Computed values

[r2SCAN+rVV10] orthorhombic ZnInGa2As3Te (Cmc21): incompressibility = 63 GPa
[r2SCAN meta-GGA] orthorhombic YPd4AgHg (Cmmm): incompressibility = 122 GPa